crystal, symmetry, system, theory, remark, phonon-induced electrical resistivity parallel to the basal plane at 300 K [uOhm cm], phonon-limited resistivity along the c axis at 300 K [uOhm cm], electron-phonon coupling constant λ, conduction-electron mean free path at 300 K [nm]
Ti3WZn2, "P4/mmm, No. 123", using the Ti3WAl2 cell parameters, PBEsol, -, 30.49, 88.02, 0.395, 3.744
Al3CoTa2, "R-3m, No. 166", at 10 GPa, PBEsol, -, 32.65, 26.50, 0.345, 4.444
Ga2AlN2P, P3m1, -, r²SCAN, doubtful, 32.90, 47.33, 0.154, 40.45
AuBaGe2, "R-3m, No. 166", -, r²SCAN, -, 29.39, 38.93, 0.468, 7.421
LaRu2Sn2Sr, "P4mm, No. 99", -, r²SCAN, doubtful, 102.6, 125.2, 0.410, 2.563
ZrTa, P4/nmm, on the lattice of ZrMo, r²SCAN, -, 27.61, 49.12, 1.087, 2.296
CaMg6Y, "P4/mmm, No. 123", -, r²SCAN, -, 17.28, 14.06, 0.315, 8.790
YScAsTe, R3m, -, r²SCAN, -, 34.26, 190.4, 0.325, 4.914
BaInRhSn, "R3m, No. 160", -, r²SCAN, -, 41.69, 104.3, 0.730, 4.009
InNi6Ti, "P4/mmm, No. 123", -, r²SCAN, -, 16.57, 21.39, 0.123, 12.64
AuAg5, P-62m, -, PBEsol, -, 2.649, 2.589, 0.157, 36.92
Y4P3Se, I4/mmm, -, r²SCAN, -, 15.60, 17.60, 0.184, 16.49
ZrTi2N3, P-6m2, -, r²SCAN, doubtful, 36.19, 13.26, 0.432, 6.513
TiZr5N6, P4/mmm, -, PBEsol, -, 19.11, 19.33, 0.935, 4.316
NSZr2, "P63/mmc, No. 194", using the Zr2CS cell parameters, PBEsol, -, 18.84, 43.40, 0.554, 5.377
Mo6Ta2Zr, "P-31m, No. 162", -, r²SCAN, -, 8.382, 8.074, 0.335, 10.90